Q: What does SevenNet-0 (machine-learned potential) give for η-AuSn4 (001) (Ccce) (t_film = 13.0 Å)?
A: The E_surf is 0.24 J/m^2.

Q: What does PBE give for ordered In0.8Ga0.2As (100) (Imm2) (t_film = 8.6 Å)?
A: The average nearest-neighbor distance is 2.591 angstrom, the film thickness measured between the outermost atomic centers is 7.174 angstrom and the minimum nearest-neighbour distance is 2.467 angstrom.